Calculated properties

Task: estimate the PBEsol on r²SCAN geometries result for V substituted at the Ru position in non-crystalline Ru$_{72}$B$_{28}$ (mean of the per-site values) (remark: not checked against measurements; a learned potential made the glass; sites were chosen for an easy hop of the host's atom).
Answer: solute–vacancy binding energy for an adjacent Ru vacancy (positive = attraction) -0.01 eV and migration barrier into a neighboring Ru vacancy 0.56 eV

Task: estimate the PBEsol on r²SCAN geometries result for Hf substituted at the Ru position in non-crystalline Ru$_{37}$Ta$_{37}$N$_{26}$ (mean of the per-site values) (remark: not checked against measurements; a learned potential made the glass; some hops differ from the host atom's; only 1 site gave a value; sites were chosen for an easy hop of the host's atom).
Answer: solute–vacancy binding energy for an adjacent Ru vacancy (positive = attraction) -0.39 eV

Task: estimate the r²SCAN result for W substituted at the Ru position in non-crystalline Ru$_{50}$Ti$_{50}$ (mean of the per-site values) (remark: not checked against measurements; a learned potential made the glass; sites were chosen for an easy hop of the host's atom).
Answer: solute–vacancy binding energy for an adjacent Ru vacancy (positive = attraction) -0.13 eV and migration barrier into a neighboring Ru vacancy 0.69 eV